With PBE0-D3(BJ) on r2SCAN+rVV10 geometries, we obtain for the reaction Si-C + HCl → Si-Cl + H-C of one molecule with one Si-C bond in a-SiCN:H with 21 at.% H (modeled as Si46N32C26H28) (at one 1.96 Å bond picked for a low transition state and as typical, with the attacked Si bonded to 2 N and 2 C, and the leaving C to 1 H and 3 Si at angles of 106°, 114° and 120° to the bond) (remark: the glass is a bond-switching model; this glass's gap and easiest reactions may be those of defects) a calculated Γ-point band gap of the cell before the molecule is introduced of 3.19 eV, a calculated Eg(Γ) of the cell in the reactant complex of 3.17 eV, a calculated Eg(Γ) at the transition state of 3.18 eV and a calculated HOMO–LUMO gap of the product cell at Γ of 3.13 eV.
With PBE0-D3(BJ) on r2SCAN+rVV10 geometries, we obtain for the reaction Al-O + HF → Al-F + H-O of one molecule with one Al-O bond in a-MgAl2O4 (at one 1.74 Å bond picked as typical, with the attacked Al bonded to 4 O, and the leaving O to 2 Al and 1 Mg at angles of 94° and 122° to the bond) (remark: a learned potential made the glass) a calculated Γ-point band gap of the cell before the molecule is introduced of 5.84 eV.
Calculations on the reaction Sn-O + NH3 → Sn-NH2 + H-O of one molecule with one Sn-O bond in a-ZnSnO3 (at one 1.96 Å bond picked for a low transition state, with the attacked Sn bonded to 5 O, and the leaving O to 1 Sn and 2 Zn at angles of 110° and 112° to the bond) with PBE0-D3(BJ) on r2SCAN+rVV10 geometries (remark: a learned potential made the glass; the attacked bond doesn't fully break) yield a calculated HOMO–LUMO gap of the product cell at Γ of 3.08 eV.
Calculations on the reaction Si-O + NH3 → Si-NH2 + H-O of one molecule with one Si-O bond in a-HfSiO4 (at one 1.6 Å bond picked for a low transition state, with the attacked Si bonded to 4 O, and the leaving O to 2 Si at an angle of 130° to the bond) with PBE0-D3(BJ) on r2SCAN+rVV10 geometries (remark: a learned potential made the glass) yield a calculated Γ-point band gap of the cell before the molecule is introduced of 6.72 eV and a calculated Eg(Γ) of the cell in the reactant complex of 6.77 eV.
With PBE0-D3(BJ) on r2SCAN+rVV10 geometries, we obtain for the reaction Al-O + H2 → Al-H + H-O of one molecule with one Al-O bond in a-LaAlO3 (at one 1.78 Å bond picked for a low transition state, with the attacked Al bonded to 4 O, and the leaving O to 3 Al and 1 La at angles of 91°, 92° and 175° to the bond) (remark: a learned potential made the glass; the attacked bond doesn't fully break) a calculated Eg(Γ) at the transition state of 6.12 eV and a calculated HOMO–LUMO gap of the product cell at Γ of 6.08 eV.
With PBE0-D3(BJ) on r2SCAN+rVV10 geometries, we obtain for the reaction Al-N + CH3OH → Al-OCH3 + H-N of one molecule with one Al-N bond in a-AlN (at one 1.89 Å bond picked as typical, with the attacked Al bonded to 4 N, and the leaving N to 4 Al at angles of 100°, 121° and 122° to the bond) (remark: a learned potential made the glass) a calculated Γ-point band gap of the cell before the molecule is introduced of 4.14 eV.
With PBE0-D3(BJ) on r2SCAN+rVV10 geometries, we obtain for the reaction B-O + H2 → B-H + H-O of one molecule with one B-O bond in Si30B8O72 model of borosilicate glass with four B for every 15 Si (at one 1.37 Å bond picked for a low transition state, with the attacked B bonded to 3 O, and the leaving O to 1 B and 1 Si at an angle of 125° to the bond) (remark: the glass is a bond-switching model; the attacked bond doesn't fully break) a calculated Eg(Γ) at the transition state of 8.15 eV and a calculated HOMO–LUMO gap of the product cell at Γ of 7.52 eV.
With PBE0-D3(BJ) on r2SCAN+rVV10 geometries, we obtain for the reaction Ti-O + HF → Ti-F + H-O of one molecule with one Ti-O bond in a-SrTiO3 (at one 1.8 Å bond picked for a low transition state, with the attacked Ti bonded to 5 O, and the leaving O to 1 Ti and 3 Sr at angles of 100°, 100° and 106° to the bond) (remark: a learned potential made the glass; the molecule falls apart with no barrier; the attacked bond doesn't fully break) a calculated HOMO–LUMO gap of the product cell at Γ of 5.52 eV.
Calculations on the reaction Ga-O + HCl → Ga-Cl + H-O of one molecule with one Ga-O bond in a-Ga2O3 (at one 1.84 Å bond picked for a low transition state, with the attacked Ga bonded to 4 O, and the leaving O to 3 Ga at angles of 94° and 118° to the bond) with PBE0-D3(BJ) on r2SCAN+rVV10 geometries (remark: a learned potential made the glass) yield a calculated Γ-point band gap of the cell before the molecule is introduced of 4.58 eV.
Calculations on the reaction B-N + HCl → B-Cl + H-N of one molecule with one B-N bond in sp²-bonded a-BN (at one 1.51 Å bond picked for a low product, with the attacked B bonded to 3 N, and the leaving N to 3 B at angles of 105° and 135° to the bond) with r2SCAN+rVV10 (remark: the glass is a bond-switching model) yield a calculated Γ-point band gap of the cell before the molecule is introduced of 2.60 eV.
Calculations on the reaction Si-CH3 + HBr → Si-Br + CH4 of one molecule with one Si-CH3 bond in low-k organosilicate glass (SiCOH) with a 1:1 CH3:Si ratio (Si22C22O33H66 supercell) (at one 1.85 Å bond picked for a low product, with the attacked Si bonded to 2 O and 2 C, and the leaving C to 3 H and 1 Si at angles of 111°, 111° and 112° to the bond) with PBE0-D3(BJ) on r2SCAN+rVV10 geometries (remark: the glass is a bond-switching model) yield a calculated Γ-point band gap of the cell before the molecule is introduced of 7.66 eV, a calculated Eg(Γ) of the cell in the reactant complex of 7.67 eV, a calculated Eg(Γ) at the transition state of 5.70 eV and a calculated HOMO–LUMO gap of the product cell at Γ of 7.70 eV.
With r2SCAN+rVV10, we obtain for the reaction Ge-Se + HCl → Ge-Cl + H-Se of one molecule with one Ge-Se bond in amorphous GeSe (at one 2.4 Å bond picked as typical, with the attacked Ge bonded to 2 Se and 2 Ge, and the leaving Se to 2 Ge at an angle of 96° to the bond) (remark: a learned potential made the glass; the attacked bond doesn't fully break) a calculated HOMO–LUMO gap of the product cell at Γ of 0.83 eV.
With PBE0-D3(BJ) on r2SCAN+rVV10 geometries, we obtain for the reaction Sc-O + HF → Sc-F + H-O of one molecule with one Sc-O bond in amorphous Sc2O3 (at one 2.03 Å bond picked as typical, with the attacked Sc bonded to 6 O, and the leaving O to 4 Sc at angles of 92°, 98° and 119° to the bond) (remark: a learned potential made the glass; the molecule falls apart with no barrier; the attacked bond doesn't fully break) a calculated HOMO–LUMO gap of the product cell at Γ of 5.99 eV.
Calculations on the reaction Si-O + HCl → Si-Cl + H-O of one molecule with one Si-O bond in densified form of amorphous SiO2 (at one 1.64 Å bond picked for a low transition state, with the attacked Si bonded to 4 O, and the leaving O to 2 Si at an angle of 133° to the bond) with PBE0-D3(BJ) on r2SCAN+rVV10 geometries (remark: the glass is a bond-switching model) yield a calculated Γ-point band gap of the cell before the molecule is introduced of 8.19 eV, a calculated Eg(Γ) of the cell in the reactant complex of 7.79 eV and a calculated HOMO–LUMO gap of the product cell at Γ of 7.60 eV.
With PBE0-D3(BJ) on r2SCAN+rVV10 geometries, we obtain for the reaction In-O + HCl → In-Cl + H-O of one molecule with one In-O bond in a-In2O3 (at one 2.24 Å bond picked as typical, with the attacked In bonded to 6 O, and the leaving O to 4 In at angles of 90°, 110° and 167° to the bond) (remark: a learned potential made the glass) a calculated Γ-point band gap of the cell before the molecule is introduced of 2.84 eV.
Calculations on the reaction Si-N + HCl → Si-Cl + H-N of one molecule with one Si-N bond in amorphous hydrogenated silicon-rich nitride (SiN:H) with 13 atomic percent hydrogen (simulation cell Si52N56H16) (at one 1.76 Å bond picked for a low product, with the attacked Si bonded to 1 H, 2 N and 1 Si, and the leaving N to 3 Si at angles of 119° and 125° to the bond) with r2SCAN+rVV10 (remark: the glass is a bond-switching model; the highest of 2 saddles; leaves out any barrier to the bond's final parting; a higher saddle may lie on the way) yield a calculated Eg(Γ) at the transition state of 2.63 eV.